WC run on hexagonal cadmium(II) telluride (P63mc), (0001) in-plane biaxial strain of +1.6%, no out-of-plane cell relaxation finished: total energy per atom referenced to zero strain = 5.261 meV atom⁻¹, average in-plane normal stress (+ tensile, − compressive) = 1.408 GPa
SCAN run on ordered Mg0.5Zn0.5O (P-4m2), -1% (001) biaxial strain finished: total energy per atom referenced to zero strain = 1.300 meV atom⁻¹, average in-plane normal stress (+ tensile, − compressive) = -1.306 GPa
PBEsol run on Co2InSb (P21), +1.5% uniaxial strain along [001] finished: total energy per atom referenced to zero strain = 1.319 meV atom⁻¹, tension-positive uniaxial stress = 1.881 GPa
PBE run on GeSi2N4 (Imma), +1.6% biaxial strain in the (001) plane finished: total energy per atom referenced to zero strain = 6.942 meV atom⁻¹, average in-plane normal stress (+ tensile, − compressive) = 7.472 GPa
Stillinger-Weber (force field) run on wurtzite cadmium monosulfide (P63mc), +1.2% (0001) biaxial strain finished: total energy per atom referenced to zero strain = 3.034 meV atom⁻¹, average in-plane normal stress (+ tensile, − compressive) = 1.601 GPa
PBE run on Pb3ZrTi2O9 (P4mm), (100) in-plane biaxial strain of +2.4%, no out-of-plane cell relaxation finished: total energy per atom referenced to zero strain = 7.388 meV atom⁻¹, average in-plane normal stress (+ tensile, − compressive) = 3.185 GPa
PET-OMat-S (machine-learned potential) run on K2CdSe2O6 (R-3m), +1% biaxial strain in the (0001) plane finished: total energy per atom referenced to zero strain = 1.218 meV atom⁻¹, average in-plane normal stress (+ tensile, − compressive) = 1.129 GPa
PET-OMat-S (machine-learned potential) run on TiV2WN4 (Pmm2), +1.6% biaxial strain in the (001) plane finished: total energy per atom referenced to zero strain = 11.10 meV atom⁻¹, average in-plane normal stress (+ tensile, − compressive) = 11.62 GPa
SevenNet-0 (machine-learned potential) run on V2TaNbO8 (C222), (001) in-plane biaxial strain of -4.5%, no out-of-plane cell relaxation finished: total energy per atom referenced to zero strain = 55.94 meV atom⁻¹, average in-plane normal stress (+ tensile, − compressive) = -17.11 GPa
GFN1-xTB (tight binding) run on WSSe, 2D sheet, biaxial strain ε_∥ = +2% finished: total energy per atom referenced to zero strain = 9.597 meV atom⁻¹, average in-plane stress σ_2D (+ tensile, − compressive) = 2.422 N/m
LDA run on ordered Ge0.5Sn0.5O2 (Cmmm), -3% [010] uniaxial strain finished: total energy per atom referenced to zero strain = 13.73 meV atom⁻¹, tension-positive uniaxial stress = -14.55 GPa
PET-OMat-S (machine-learned potential) run on Mg4CuSe5 (I4/mmm), +1.5% (001) biaxial strain finished: total energy per atom referenced to zero strain = 3.510 meV atom⁻¹, average in-plane normal stress (+ tensile, − compressive) = 1.796 GPa